First-principles data

When the point defect Cr_{Hf} in monoclinic HfO2 (in its lowest form at each charge) is calculated with r2SCAN (remark: the supercell may bias an open shell's anisotropy; not checked against measurements), the P_min (q = 0), lowest principal value of the elastic dipole tensor Pij (P > 0 for expansion) is -13.7 eV, the median of the three elastic dipole tensor eigenvalues for the defect with charge 0 (positive when the crystal tends to expand) is -5.3 eV and the P1 in the 0 charge state (elastic dipole principal values ordered P1 ≥ P2 ≥ P3, positive for dilatation of the crystal) is 0.3 eV.
We ran r2SCAN on Al on C's site in 4H-SiC (P63mc) (in its lowest form at each charge) (remark: the same atoms are lower as another defect; not checked against measurements) and found that its P_min (q = 0), lowest principal value of the elastic dipole tensor Pij (P > 0 for expansion) is 18.9 eV, its median of the three elastic dipole tensor eigenvalues for the defect with charge 0 (positive when the crystal tends to expand) is 29.2 eV and its P1 in the 0 charge state (elastic dipole principal values ordered P1 ≥ P2 ≥ P3, positive for dilatation of the crystal) is 31.3 eV.
When vanadium incorporated on the Mo sublattice in alpha-MoSi2 (I4/mmm) is calculated with RPBE (remark: not checked against measurements), the algebraically smallest eigenvalue of Pij, the elastic dipole tensor (positive if the crystal expands) is -3.8 eV, the intermediate eigenvalue of the elastic dipole tensor (positive for lattice expansion) is -3.8 eV and the highest principal component of the elastic dipole tensor, P_max (positive for expansion of the host) is -0.5 eV.
When the N_{O}-V_{In} complex in indium gallium zinc oxide (InGaZnO4) (P2/m) (with its cations ordered, in its lowest form at each charge) is calculated with r2SCAN (remark: the supercell may bias an open shell's anisotropy; not checked against measurements), the lowest principal value of the elastic dipole tensor for q = +1, EF = E_VBM (positive = expansive) is -4.5 eV, the P2 (principal elastic dipole components ordered P1 ≤ P2 ≤ P3, positive = expansive), q = +1, EF = E_VBM is 6.2 eV and the largest eigenvalue of the defect force-dipole tensor at charge +1, with the Fermi level at the valence band edge (positive when the defect expands the lattice) is 11.8 eV.
When the point defect Fe_{Si} in low quartz (SiO2) (in its lowest form at each charge) is calculated with r2SCAN (remark: the supercell may bias an open shell's anisotropy; not checked against measurements), the lowest principal value of the elastic dipole tensor for q = +1, EF = E_VBM (positive = expansive) is -2.0 eV, the P2 (principal elastic dipole components ordered P1 ≤ P2 ≤ P3, positive = expansive), q = +1, EF = E_VBM is -0.8 eV and the largest eigenvalue of the defect force-dipole tensor at charge +1, with the Fermi level at the valence band edge (positive when the defect expands the lattice) is 1.0 eV.
When the As_{C}-H_{i} complex in cubic diamond (C) (in its lowest form at each charge) is calculated with DD-r2SCAN (remark: the pair may not be bound), the lowest principal value of the elastic dipole tensor for q = +1, EF = E_VBM (positive = expansive) is 34.8 eV, the P2 (principal elastic dipole components ordered P1 ≤ P2 ≤ P3, positive = expansive), q = +1, EF = E_VBM is 37.2 eV and the largest eigenvalue of the defect force-dipole tensor at charge +1, with the Fermi level at the valence band edge (positive when the defect expands the lattice) is 67.5 eV.
We ran RPBE on the Ta_{Rh}-V_{Rh} complex in Rh (Fm-3m) (in the lowest form on its migration path) (remark: a rival form or path lies close; the same calculation in PBEsol missed its lab check) and found that its algebraically smallest eigenvalue of Pij, the elastic dipole tensor (positive if the crystal expands) is -3.6 eV, its intermediate eigenvalue of the elastic dipole tensor (positive for lattice expansion) is -1.8 eV and its highest principal component of the elastic dipole tensor, P_max (positive for expansion of the host) is -1.6 eV.
When the point defect Na_{Ga} in α-GaN (in its lowest form at each charge) is calculated with r2SCAN (remark: not checked against measurements), the lowest principal value of the elastic dipole tensor for q = -1, EF = E_VBM (positive = expansive) is 7.1 eV, the P2 (principal elastic dipole components ordered P1 ≤ P2 ≤ P3, positive = expansive), q = -1, EF = E_VBM is 10.0 eV and the largest eigenvalue of the defect force-dipole tensor at charge -1, with the Fermi level at the valence band edge (positive when the defect expands the lattice) is 11.3 eV.
When the point defect Ta_{Co} in B20 CoSi is calculated with PBEsol (remark: not checked against measurements), the algebraically smallest eigenvalue of Pij, the elastic dipole tensor (positive if the crystal expands) is 18.0 eV, the intermediate eigenvalue of the elastic dipole tensor (positive for lattice expansion) is 18.0 eV and the highest principal component of the elastic dipole tensor, P_max (positive for expansion of the host) is 23.4 eV.
When the O_{N}-V_{Al} complex in wurtzite AlN (in its lowest form at each charge) is calculated with HSE06 (remark: not checked against measurements), the lowest principal value of the elastic dipole tensor for q = -1, EF = E_VBM (positive = expansive) is -3.3 eV, the P2 (principal elastic dipole components ordered P1 ≤ P2 ≤ P3, positive = expansive), q = -1, EF = E_VBM is 5.8 eV and the largest eigenvalue of the defect force-dipole tensor at charge -1, with the Fermi level at the valence band edge (positive when the defect expands the lattice) is 10.2 eV.
We ran PBEsol on the point defect Pd_{Co} in α-Co (remark: the same calculation in RPBE missed its lab check) and found that its algebraically smallest eigenvalue of Pij, the elastic dipole tensor (positive if the crystal expands) is 7.3 eV, its intermediate eigenvalue of the elastic dipole tensor (positive for lattice expansion) is 7.8 eV and its highest principal component of the elastic dipole tensor, P_max (positive for expansion of the host) is 7.8 eV.
We ran r2SCAN on Pd on Si's site in zinc-blende SiGe (F-43m) (an ordered alloy, in its lowest form at each charge) (remark: the spin is unsure; not checked against measurements) and found that its lowest principal value of the elastic dipole tensor for q = -1, EF = E_VBM (positive = expansive) is -6.1 eV, its P2 (principal elastic dipole components ordered P1 ≤ P2 ≤ P3, positive = expansive), q = -1, EF = E_VBM is -0.9 eV and its largest eigenvalue of the defect force-dipole tensor at charge -1, with the Fermi level at the valence band edge (positive when the defect expands the lattice) is 8.7 eV.
When the point defect As_{O} in B4 ZnO (in its lowest form at each charge) is calculated with DD-r2SCAN (remark: not checked against measurements), the P_min (q = 0), lowest principal value of the elastic dipole tensor Pij (P > 0 for expansion) is 13.2 eV, the median of the three elastic dipole tensor eigenvalues for the defect with charge 0 (positive when the crystal tends to expand) is 16.8 eV and the P1 in the 0 charge state (elastic dipole principal values ordered P1 ≥ P2 ≥ P3, positive for dilatation of the crystal) is 17.6 eV.
We ran RPBE on the Ni_{Ti}-V_{Ti} complex in C54 TiSi2 (in the lowest form on its migration path) (remark: not checked against measurements) and found that its algebraically smallest eigenvalue of Pij, the elastic dipole tensor (positive if the crystal expands) is -12.2 eV, its intermediate eigenvalue of the elastic dipole tensor (positive for lattice expansion) is -7.7 eV and its highest principal component of the elastic dipole tensor, P_max (positive for expansion of the host) is -4.0 eV.
When the point defect N_{O} in HfSiO4 (I41/amd) (in its lowest form at each charge) is calculated with r2SCAN (remark: the supercell may bias an open shell's anisotropy; not checked against measurements), the P_min (q = 0), lowest principal value of the elastic dipole tensor Pij (P > 0 for expansion) is 1.4 eV, the median of the three elastic dipole tensor eigenvalues for the defect with charge 0 (positive when the crystal tends to expand) is 3.4 eV and the P1 in the 0 charge state (elastic dipole principal values ordered P1 ≥ P2 ≥ P3, positive for dilatation of the crystal) is 6.7 eV.
When the point defect Zn_{Ti} in hexagonal close-packed Ti is calculated with PBEsol (remark: this method missed its lab check), the algebraically smallest eigenvalue of Pij, the elastic dipole tensor (positive if the crystal expands) is -3.1 eV, the intermediate eigenvalue of the elastic dipole tensor (positive for lattice expansion) is -3.1 eV and the highest principal component of the elastic dipole tensor, P_max (positive for expansion of the host) is -2.1 eV.